Calculated properties

Compound, Symmetry, Method, Remark, Result, measured
TlAsS2, "Cc, no. 9", HSE, -, computed minimum vertical gap between the valence and conduction bands 1.99 eV, "TlAsS2 (lorandite, P21/c): band gap 1.8 eV"
Zn2B2O5, P-1, r²SCAN, -, computed minimum vertical gap between the valence and conduction bands 4.46 eV, -
C14 Ti2Ni3Si, -, r²SCAN, -, ρ 6.71 g/cc; energy above the lowest-energy combination of other phases 19 meV atom⁻¹; cohesive energy of the solid 5.30 eV atom⁻¹; density of states at the Fermi level 0.86 per eV per atom, -
Tl2CdSe2, "Ibam, no. 72", r²SCAN+rVV10, without LO-TO splitting, maximum zone-center phonon frequency (no LO-TO splitting) 189 cm⁻¹, -
BaPt3Ge, "P4mm, no. 99", linear response in PBEsol, -, electron-phonon coupling parameter λel-ph 0.15, -
KInO2, "R-3m, no. 166", HSE, -, computed minimum vertical gap between the valence and conduction bands 3.94 eV, -
MoI4F2, I4/mmm, rev-vdW-DF2, -, formation energy per atom -0.86 eV atom⁻¹, -
SrSbO2Br, Cmcm, HSE, -, net spin moment 0.00 μB/atom, -